Simulation summary

compound  case  theory  elastic strain energy [meV atom⁻¹]  average in-plane stress (σxx + σyy)/2 (tensile > 0) [GPa]
perite (PbBiO2Cl)  -2% equibiaxial strain in (100)  GGA-PBE  5.535  -2.216